First-principles data

Formula, Space group, Case, Method, "Distance from the Au atom to its nearest neighbour, F (charge 0) [Å]", Displacement of the Au atom from the lattice site (charge 0) [Å], "Distance from the Au atom to its nearest neighbour, F (charge -1) [Å]", Displacement of the Au atom from the lattice site (charge -1) [Å], "Distance from the Au atom to its nearest neighbour, F (charge -3) [Å]", Displacement of the Au atom from the lattice site (charge -3) [Å]
rutile MgF2, "P42/mnm, tetragonal", Au atom occupying a Mg lattice site, DFT (r2SCAN), 2.10, 0.00, 2.20, 0.04, 2.54, 1.53